Simulation summary

[ωB97M-V//ωB97X-D3(BJ)] gas-phase unimolecular decomposition of the SiF₂ClBr cation to SiFClBr + F⁺ (remark: not checked against measurements): dissociation energy (T = 0 K) = 12.87 eV
[ωB97M-V//ωB97X-D3(BJ)] gas-phase dissociation triaz⁻ → (CH3)2CHNN + NiPr⁻, parent molecule: the neutral radical of the 1,3-diisopropyltriazenido ligand (remark: not checked against measurements): dissociation energy (T = 0 K) = 3.29 eV
[ωB97M-V//ωB97X-D3(BJ)] the gas-phase dissociation RuH(CO)⁻ → Ru(CO)⁻ + H (remark: not checked against measurements; a ground state's spin is unsure): dissociation energy (T = 0 K) = 2.89 eV
[ωB97M-V//ωB97X-D3(BJ)] fragmentation [InF]⁺ → [In]⁺ + F (gas phase) (remark: not checked against measurements): dissociation energy (T = 0 K) = 1.11 eV
[ωB97M-V//ωB97X-D3(BJ)] the gas-phase dissociation Nb(NMe2)5⁻ → Nb(NMe2)4⁻ + NMe2 (remark: not checked against measurements; a ground state's spin is unsure): dissociation energy (T = 0 K) = 2.87 eV
[ωB97M-V//ωB97X-D3(BJ)] gas-phase dissociation Fe(OH)(Me-amd)⁺ → Fe(Me-amd) + OH⁺, Me-amd: N,N'-dimethylacetamidinato (remark: not checked against measurements; a ground state's spin is unsure): dissociation energy (T = 0 K) = 10.57 eV
[ωB97M-V//ωB97X-D3(BJ)] gas-phase dissociation Si(tBu)Cl2⁺ → SiCl2⁺ + tBu (remark: not checked against measurements): dissociation energy (T = 0 K) = 4.27 eV
[ωB97M-V//ωB97X-D3(BJ)] gas-phase unimolecular decomposition of the SiH(NH₂)₃ cation to Si(NH₂)₃ + H⁺ (remark: not checked against measurements): dissociation energy (T = 0 K) = 8.79 eV
[ωB97M-V//ωB97X-D3(BJ)] gas-phase dissociation Ni(C2Me2)(CO)2⁺ → Ni(C2Me2)(CO)⁺ + CO, C2Me2: 2-butyne (remark: not checked against measurements; far from the other functionals; the double hybrid and the other functionals disagree): dissociation energy (T = 0 K) = 0.93 eV
[ωB97M-V//ωB97X-D3(BJ)] gas-phase dissociation InMe2(NSi2H6)⁺ → InMe2⁺ + NSi2H6 (remark: not checked against measurements): dissociation energy (T = 0 K) = 1.29 eV
[ωB97M-V//ωB97X-D3(BJ)] the gas-phase dissociation RuFCl3⁺ → RuFCl2 + Cl⁺ (remark: not checked against measurements): dissociation energy (T = 0 K) = 5.17 eV
[ωB97M-V//ωB97X-D3(BJ)] Br⁻ formation from gas-phase SiClBr₂I⁻ by neutral loss of SiClBrI (remark: not checked against measurements): dissociation energy (T = 0 K) = 1.89 eV
[ωB97M-V//ωB97X-D3(BJ)] removal of one neutral chlorine atom from gaseous RuHCl₂⁻ to leave RuHCl⁻ (remark: not checked against measurements): dissociation energy (T = 0 K) = 4.15 eV
[ωB97M-V//ωB97X-D3(BJ)] reaction W(CO)₃(N₂)⁺(g) → W(CO)₂(N₂)(g) + CO⁺(g) (remark: not checked against measurements; far from the other functionals): dissociation energy (T = 0 K) = 8.98 eV
[ωB97M-V//ωB97X-D3(BJ)] gas-phase dissociation ZnMe(nPr)⁺ → ZnMe + nPr⁺ (rearranged) (remark: not checked against measurements): dissociation energy (T = 0 K) = 1.61 eV
[ωB97M-V//ωB97X-D3(BJ)] gas-phase dissociation n-C3F7OCF=CF2⁻ → CF2CFOCF2CF2⁻ + CF3, parent molecule: perfluoro(propyl vinyl ether) (remark: not checked against measurements): dissociation energy (T = 0 K) = 2.33 eV
[ωB97M-V//ωB97X-D3(BJ)] gas-phase dissociation HfCp2(NH2)2⁺ → HfCp2(NH2)⁺ + NH2 (remark: not checked against measurements): dissociation energy (T = 0 K) = 1.76 eV
[ωB97M-V//ωB97X-D3(BJ)] the gas-phase dissociation Zr(NH2)2(NMe2)2⁺ → Zr(NH2)(NMe2)2⁺ + NH2 (remark: not checked against measurements): dissociation energy (T = 0 K) = 2.65 eV
[ωB97M-V//ωB97X-D3(BJ)] removal of one neutral oxygen atom from Ga(O)H⁺ in vacuum to leave GaH⁺ (remark: not checked against measurements): dissociation energy (T = 0 K) = 2.88 eV
[ωB97M-V//ωB97X-D3(BJ)] gas-phase dissociation NiMe2⁺ → NiMe + CH3⁺ (remark: not checked against measurements): dissociation energy (T = 0 K) = 3.85 eV
[ωB97M-V//ωB97X-D3(BJ)] bond cleavage in isolated Sb(OH)₂⁻ giving Sb(OH) + OH⁻ (remark: not checked against measurements): dissociation energy (T = 0 K) = 2.74 eV
[ωB97M-V//ωB97X-D3(BJ)] Cl⁻ formation from gas-phase CFCl₂Br⁻ by neutral loss of CFClBr (remark: not checked against measurements): dissociation energy (T = 0 K) = 0.86 eV
[ωB97M-V//ωB97X-D3(BJ)] gas-phase dissociation In(CH2tBu)Cl2⁻ → In(CH2tBu)Cl + Cl⁻ (remark: not checked against measurements): dissociation energy (T = 0 K) = 2.00 eV
[ωB97M-V//ωB97X-D3(BJ)] the gas-phase dissociation RuOI⁺ → RuI + O⁺ (remark: not checked against measurements; a ground state's spin is unsure; spin-contaminated): dissociation energy (T = 0 K) = 9.26 eV